First-principles data

We ran r²SCAN+U+rVV10 on HgNpVI6 in P312, No. 149 and found that its mean Bader basin volume V_Bader of Hg is 42.4 Å^3, its mean Bader basin volume V_Bader of Np is 21.3 Å^3, its mean Bader basin volume V_Bader of V is 13.3 Å^3 and its mean Bader basin volume V_Bader of I is 46.8 Å^3.